DFT results

DFT-HSE06 predicts that the (010) surface of Ta$_{3}$WMo (C2/m) (d$_{slab}$ = 6.8 Å) has a computed energy band gap of 0.0 eV.
DFT-r2SCAN predicts that a neutral arsenic interstitial in Ga$_{2}$Al$_{5}$As$_{7}$ (Cm) (calculated in a cell of 42 atoms) has a computed largest energy gap near the Fermi level of 0.783 eV and a computed electronic gap between occupied and empty levels of 0.783 eV.
DFT-r2SCAN predicts that CrPt5 (Cmmm) has a formation energy per atom of -0.2 eV atom⁻¹.
DFT-HSE06 predicts that Co$_{3}$PtNi$_{3}$ (P6$_{3}$/m) (remark: doubtful: it includes the strain energy of another functional's geometry) has a formation energy per atom of -0.2 eV atom⁻¹.
r2SCAN+D3(BJ) predicts that Bi substituting for S (site 2 of 3) in TiS3 (P21/m) (1 in 24) has a total spin magnetic moment of the cell of 1.075 μ_B and a highest spin magnetic moment among all atomic sites of 0.227 μ_B.
DFT-HSE06 predicts that a hafnium dopant on a tantalum site in TaW$_{5}$Mo$_{3}$ (P$\bar{1}$) (on 1 of 4 sublattice sites) has a mean density of states in a window of roughly ±0.4 eV centred on E$_{F}$ of 0.339 states/eV per atom.
DFT-HSE06 predicts that the (100) surface of Ra$_{2}$GeO$_{4}$ (I4/mmm) (d$_{slab}$ = 10.1 Å) has a computed energy band gap of 2.1 eV.
DFT-PBEsol predicts that neutral antisite arsenic on the copper sublattice in BaCuBiAs (P4/nmm) (32-atom supercell, elemental reference states) has a formation energy of 0.5 eV.
DFT-HSE06 predicts that the (100) surface of MgLaAgSi2 (I-4m2) (8.5 Å film) has a computed energy band gap of 0.0 eV.
r2SCAN+SOC gives the IrAgCs2Cl6(110) surface (Fm-3m) (7.1 Å film) (remark: doubtful: it includes the strain energy of another functional's geometry) a γ$_{surf}$ of 0.3 J m⁻².
DFT-PBEsol gives the (110) surface of CdSn$_{3}$Se$_{4}$ (P4/mmm) (d$_{slab}$ = 5.9 Å) an EA of 3.8 eV.
PET-OMAD-S (machine-learned potential) gives a neutral magnesium vacancy in MgZr$_{3}$Ti$_{2}$ (P4/mmm) (24-atom supercell, elemental reference states) a formation energy of 1.5 eV.
DFT-r2SCAN predicts that Pd$_{6}$Ag$_{2}$B (Fm$\bar{3}$m) has a computed energy band gap of 0.0 eV.
DFT (LDA) predicts that a neutral Ni-on-P antisite (5-fold site) in Ca2Ni3P4 (P-4m2) (36-atom cell) has a mean density of states in a window of roughly ±0.4 eV centred on E$_{F}$ of 0.552 states/eV per atom.
DFT (LDA) predicts that La3IrO7 (Cmcm) (remark: doubtful: it includes the strain energy of another functional's geometry) has a formation energy per atom of -3.0 eV atom⁻¹.
HSE12s predicts that neutral antisite scandium on the yttrium sublattice (site 3 of 4) in Y$_{4}$ScSe$_{7}$ (Cm) (calculated in a cell of 36 atoms) has a mean density of states in a window of roughly ±0.4 eV centred on E$_{F}$ of 0.166 states/eV per atom.
rVV10 predicts that a neutral As interstitial in Co4AsSb3 (Pmm2) (32-atom cell, from the pure elements) (remark: doubtful: it includes the strain energy of another functional's geometry) has a formation energy of 4.3 eV.
DFT-PBEsol predicts that a barium dopant on a potassium site (10-fold site) in K$_{3}$PdH$_{5}$ (P4/mbm) (on 1 of 12 sublattice sites) has a total spin magnetic moment of the cell of 1 μ_B and a highest spin magnetic moment among all atomic sites of 0.064 μ_B.
r2SCAN+rVV10 predicts that a molybdenum dopant on an indium site (6-fold site) in In$_{3}$Se$_{4}$ (R$\bar{3}$m) (on 1 of 12 sublattice sites) has a length of lattice vector a of 4.001 Å, a c of 38.10 Å, a ⟨d$_{NN}$⟩ (dopant site, 6-fold coordination) of 2.651 Å and a relative change in mean atomic volume of -0.121 %.
DFT-PBEsol gives ordered ZnTa$_{0.5}$Nb$_{1.5}$N$_{4}$ (R$\bar{3}$m) a Debye temperature from elastic constants of 587.5 K.
DFT-r2SCAN predicts that a neutral zinc vacancy in Pd$_{8}$Zn$_{2}$As (Immm) (calculated in a cell of 33 atoms) has a mean density of states in a window of roughly ±0.4 eV centred on E$_{F}$ of 0.528 states/eV per atom.
HSE12s+SOC gives a (10-10) film of Ca2YGa6 (about 13 Å thick ({11-20} on the underlying hexagonal axes)) a computed energy band gap of 0.0 eV.
SG4 predicts that the (100) surface of AgCu$_{3}$ (P4/nmm) (d$_{slab}$ = 8.2 Å) has a mean density of states in a window of roughly ±0.2 eV centred on E$_{F}$ of 0.336 states/eV per atom.
DFT-PBEsol gives Sc5Co2Te (Fmmm) a mean density of states in a window of roughly ±0.4 eV centred on E$_{F}$ of 0.978 states/eV per atom.